{"compound": "Cl atom loss on electron ionization of gaseous HfCl₃(OCH₂CF₃) leaving a rearranged HfCl₂(OCH₂CF₃)⁺ cation and 2 free electrons", "method": "ωB97M-V//ωB97X-D3(BJ)", "remark": "not checked against measurements", "thermochemical threshold Eth(0 K) [eV]": 11.93}
{"compound": "OH⁻ formation from gaseous IrF₃(OH) by electron-induced ion-pair dissociation, leaving IrF₃⁺", "method": "r²SCAN-D4//ωB97X-D3(BJ)", "remark": "not checked against measurements; includes a large, rough spin-orbit shift; a ground state's spin is unsure", "thermochemical threshold Eth(0 K) [eV]": 12.60}
{"compound": "gas-phase dissociative electron attachment e⁻ + SiH3(NEt2) → SiH2(NEt2)⁻ + H", "method": "CCSD(T)//ωB97X-D3(BJ)", "remark": "not checked against measurements", "thermochemical threshold Eth(0 K) [eV]": 2.65}
{"compound": "gas-phase ion-pair formation e⁻ + SiMeF → SiF⁺ + CH3⁻ + e⁻", "method": "ωB97M-V//ωB97X-D3(BJ)", "remark": "not checked against measurements", "thermochemical threshold Eth(0 K) [eV]": 10.39}
{"compound": "gas-phase ion-pair formation e⁻ + Mo(O)EtCl → Mo(O)Et⁺ (rearranged) + Cl⁻ + e⁻", "method": "CCSD(T)//ωB97X-D3(BJ)", "remark": "not checked against measurements; some of this molecule's thresholds have a large triples correction; a ground state's spin is unsure", "thermochemical threshold Eth(0 K) [eV]": 8.34}
{"compound": "gas-phase dissociative electron attachment e⁻ + pyridine → C5H4N (SMILES [c]1ccncc1) + H⁻", "method": "PBE0-D3(BJ)//ωB97X-D3(BJ)", "remark": "not checked against measurements", "thermochemical threshold Eth(0 K) [eV]": 4.04}
{"compound": "the gas-phase ion-pair formation e⁻ + SiOFBr → SiOF⁺ + Br⁻ + e⁻", "method": "r²SCAN-D4//ωB97X-D3(BJ)", "remark": "not checked against measurements", "thermochemical threshold Eth(0 K) [eV]": 10.53}
{"compound": "the gas-phase dissociative ionization e⁻ + nHexNH2 → NH2CH2CH2CH2CH2⁺ (rearranged) + C2H5 + 2 e⁻", "system": "parent molecule: hexylamine", "method": "ωB97M-V//ωB97X-D3(BJ)", "thermochemical threshold Eth(0 K) [eV]": 8.82}
{"compound": "electron-induced heterolytic cleavage CH₂ClCH₂Cl → CH₂ClCH₂⁺ + Cl⁻ with isomerization of the cation in the gas phase", "system": "parent molecule: 1,2-dichloroethane", "method": "CCSD(T)//ωB97X-D3(BJ)", "remark": "not checked against measurements", "thermochemical threshold Eth(0 K) [eV]": 7.68}
{"compound": "the gas-phase dissociative ionization e⁻ + CF2CFCF2 → CF2CFCF + F⁺ + 2 e⁻", "system": "parent molecule: pentafluoroallyl radical", "method": "CCSD(T)//ωB97X-D3(BJ)", "remark": "not checked against measurements", "thermochemical threshold Eth(0 K) [eV]": 21.60}
{"compound": "the gas-phase ion-pair formation e⁻ + Zr(SiH3)Cl3 → ZrCl3⁺ + SiH3⁻ + e⁻", "method": "ωB97M-V//ωB97X-D3(BJ)", "remark": "not checked against measurements", "thermochemical threshold Eth(0 K) [eV]": 8.78}
{"compound": "the gas-phase dissociative ionization e⁻ + InH2(NMe3) → InH(NMe3) + H⁺ + 2 e⁻", "method": "r²SCAN-D4//ωB97X-D3(BJ)", "remark": "not checked against measurements", "thermochemical threshold Eth(0 K) [eV]": 15.39}
{"compound": "the gas-phase dissociative electron attachment e⁻ + NbH → Nb⁻ + H", "method": "B2GP-PLYP-D3(BJ)//ωB97X-D3(BJ)", "remark": "not checked against measurements; an atom's spin-orbit lowering may be too small", "thermochemical threshold Eth(0 K) [eV]": 1.98}
{"compound": "gas-phase ion-pair formation e⁻ + MeCH=NH → HCNH⁺ + CH3⁻ + e⁻", "system": "parent molecule: ethanimine", "method": "CCSD(T)//ωB97X-D3(BJ)", "remark": "not checked against measurements", "thermochemical threshold Eth(0 K) [eV]": 10.75}
{"compound": "reaction Y(OH)₃(g) + e⁻ → Y(OH)₂(g) + OH⁻(g)", "method": "PBE0-D3(BJ)//ωB97X-D3(BJ)", "remark": "not checked against measurements", "thermochemical threshold Eth(0 K) [eV]": 3.52}
{"compound": "gas-phase dissociative electron attachment e⁻ + SnMe(CF3) → SnMe⁻ + CF3", "method": "B2GP-PLYP-D3(BJ)//ωB97X-D3(BJ)", "remark": "not checked against measurements", "thermochemical threshold Eth(0 K) [eV]": 1.59}